1. amorphous Ga-Zn oxide (Ga:Zn = 5:1), O atom (bonded to 2 Ga and 1 Zn; 2.86 Å from the defect) at an O vacancy with two H 2.7 and 4.2 Å away (charge +2; as one H on metal and a hydroxyl; the missing O was bonded to 3 Ga; the metals nearest to the vacant site are Ga at 2.0 Å, Ga at 2.1 Å, Ga at 2.4 Å, Ga at 2.8 Å and Ga at 3.4 Å): HSE06 on r2SCAN geometries (remark: such values missed their lab check; a learned potential made the glass) quadrupole coupling C_Q of ¹⁷O 6.25 MHz